Calculated properties

RPBE at r²SCAN's lattice gives F on O's site next to interstitial H in cubic Sc2O3 (Ia-3) (charge 0, C1 symmetry) a shortest defect bond length d_H-Sc from a single-k-point calculation in the 80-site supercell of 1.963 Å and an average F–Sc bond length (2 bonds of the defect F, 80-site supercell, single k-point) of 2.196 Å.